DFT results

Calculations on the reaction Hf* + 4 F* + 3 SiBr4(g) → Hf vacancy + HfFBr3(g) + 3 SiFBr3(g) at a top Hf atom (originally bonded to 6 F) on HfF₄(100) (1.52 nm² supercell) with RPBE//r2SCAN+rVV10 (remark: r2SCAN+rVV10 missed its lab check on which materials etch) yield a net reaction energy per atom removed of 0.12 eV.
Calculations on an isolated neutral N–La atom pair (Φ = V/V_C, with V_C the bare-nucleus Coulomb repulsion, lowest electronic state found) with scalar-relativistic r2SCAN (remark: not checked against measurements; r2SCAN's free La atom has a configuration that isn't the lowest in CCSD(T)) yield a V(r)/[Z₁Z₂e²/(4πε₀r)] at a separation of 0.8 Å of 0.0230, a V(r)/[Z₁Z₂e²/(4πε₀r)] at a separation of 0.9 Å of 0.0157, a V(r)/[Z₁Z₂e²/(4πε₀r)] at a separation of 1 Å of 0.0100, a V(r)/[Z₁Z₂e²/(4πε₀r)] at a separation of 1.1 Å of 0.00593, a V(r)/[Z₁Z₂e²/(4πε₀r)] at a separation of 1.2 Å of 0.00307 and a V(r)/[Z₁Z₂e²/(4πε₀r)] at a separation of 1.3 Å of 0.00114.
Calculations on a Hf dopant on a Ga site (Hf_Ga) in GaP (gallium phosphide) (in the q = +1 charge state) with r²SCAN yield a Hf self-force constant (same in all directions) of 15.6 eV/Å².
Calculations on the reaction IrF* → Ir* + F* on Ir(211) precovered with 7.3 CO per nm² (supercell area of 1.09 nm²) with RPBE//rev-vdW-DF2 (remark: the layer rearranges into a lower form than its reference; the layer has a lower arrangement that the search missed) yield an E_a of the reverse step, with the products adsorbed apart as the reference of 0.23 eV.
With rev-vdW-DF2, we obtain for Ni in place of one Si atom 0.3 Å below the Ni/Si-terminated NiSi(111) surface (c > a > b cell setting, Ni does not stay on the site when relaxed) (remark: this method missed its lab check on pure metals) a formation energy of substitutional Ni with respect to elemental solid Si and ferromagnetic bulk Ni of 1.02 eV and an impurity segregation energy, E(this site) − E(same site type 4.9 Å deep) of -0.43 eV.
With CCSD(T)//ωB97X-D3(BJ), we obtain for the gas-phase dissociation AlH(NMe3) → Al(NMe3) + H (remark: not checked against measurements) a bond dissociation energy (BDE) at 0 K of 3.15 eV.
Calculations on gaseous CrBr2⁺ (quartet, cation of: chromium dibromide) with ωB97X-D3(BJ) yield a harmonic vibrational frequency of mode 1 of 3 (ascending order) of 61 1/cm, a harmonic vibrational frequency of mode 2 of 3 (ascending order) of 324 1/cm and a harmonic vibrational frequency of mode 3 of 3 (ascending order) of 450 1/cm.
Calculations on Zn on Ga's site next to Zn on Ga's site in InGaZnO4 (P2/m) (Ga and Zn ordered in rows, charge 0, spin 1, about C2h symmetry, nucleus: In with 6 O at 2.15 to 2.21 Å, 4.62 Å from the atom with the most spin, mean of 4 alike) with DD-PBE0 on HSE06 geometries yield a ¹¹⁵In nuclear quadrupole coupling constant of 156 MHz and a N↑ − N↓ in the atom's Voronoi cell of 0.000 electrons.
Calculations on aqueous [BiCl3(H2O)3] (octahedral, singlet) with ωB97M-V/SMD//B3LYP-D4 with no outer waters yield a minimum Bi–Cl Wiberg bond order of 0.61, a largest Wiberg index of any bond between bismuth and chlorine of 0.62, a smallest Wiberg bond order among the Bi–OH2 bonds of 0.14 and a Bi–H₂O Wiberg bond order (highest value) of 0.15.
Calculations on o-Hf₀.₅Zr₀.₅O₂ (Pca2₁, polar) ((001) layer under equibiaxial strain of -3%, one Hf₁₆Zr₁₆O₆₄ special quasi-random cell, domain-wall-free switching through Pbcm with oxygen displaced across the cation layers) with r²SCAN (remark: not checked against measurements) yield a polarization switching barrier of 118.2 meV per formula unit and a P_sp (half the switching charge along c) of 65.7 μC/cm2.
Calculations on a defect pair of a Zn dopant on an Al site and a N-site vacancy (Zn_Al–V_N) in AlN (aluminum nitride) (ground-state configuration in each charge state) with r²SCAN (remark: not checked against measurements) yield a defect relaxation volume in charge state +1 at E_F = E_VBM of 5.5 Å³, a ΔV_rel (q = +1, E_F = E_C) of 12.2 Å³, a gradient of formation energy against tensile biaxial strain, (001) plane, charge +1, p-type limit (E_F at VBM) of -3 meV/%, a strain derivative of the defect formation energy for uniaxial stress along [100] (tensile strain positive), charge state +1, E_F at the VBM, minimum over defect orientations of -8 meV/% and a maximum strain derivative of the defect formation energy over orientations, uniaxial tension along [100], charge state +1, Fermi level at the VBM of 3 meV/%.
With r2SCAN-D4/SMD//B3LYP-D4 with no outer waters, we obtain for the aqueous conversion of [In(C4H5O4)(OH)(H2O)4]⁺ (octahedral, singlet, ligand bound by 1 carboxyl O, protonated at carboxyl O) to [In(C4H4O4)(H2O)5]⁺ (octahedral, singlet, ligand bound by 1 carboxyl O) (balanced by liquid water; ligand, in any protonation state: succinate) (remark: not checked against measurements) a standard Gibbs energy change at 25 °C of -2.0 kJ/mol.
Calculations on an additional Sr atom in carbon-doped oxide (SiCOH) with one methyl per Si atom (lowest-energy site per supercell, averaged over supercells) with PBEsol on r2SCAN geometries (remark: not checked against measurements; the glass is a bond-switching model) yield a (2+/0) CTL above the VBM of 3.16 eV.
Calculations on Ti-alloyed polar Pca2₁ ZrO₂ with Ti on 9.38% of cation sites (mechanically free, single SQS configuration Zr₂₉Ti₃O₆₄, uniform polarization flip, spacer layers turn polar and polar layers turn into spacers) with r2SCAN+rVV10 (remark: this method missed its lab check; another path to the same state is lower; real films switch at far lower fields) yield an intrinsic coercive field from the maximum slope of the switching path, forward of 11.5 MV/cm and an intrinsic E_c from the steepest slope of the path (backward) of 11.5 MV/cm.
Calculations on one H2O molecule in a-C:H (36 at.% H, C₉₆H₅₄) with transition-state theory on PBE0-D3(BJ) on r2SCAN+rVV10 geometries (remark: not checked against measurements; the glass is a bond-switching model; for the intact gas, which may also react with the glass; uncertain by an order of magnitude or more; a real film may be far more permeable) yield a log10 permeability in mol/(m s Pa) at 200 °C (dilute-gas limit, median of 5 cells) of -26.4 and a log10 permeability in mol/(m s Pa) at 400 °C (dilute-gas limit, median of 5 cells) of -23.0.
Calculations on wurtzite AlN with 25% B on the cation sublattice, the B atoms filling neighboring basal planes in turn (σ = 0, Al₃₆B₁₂N₄₈ supercell, monodomain) with r2SCAN+rVV10 (remark: this method missed its lab check) yield a piezoelectric strain coefficient d33 of 4.4 pm/V, a piezoelectric strain coefficient d31 of -2.0 pm/V, a piezoelectric strain coefficient d15 of -3.3 pm/V and an effective thin-film piezoelectric constant d33,f, clamped in plane, along c of 3.26 pm/V.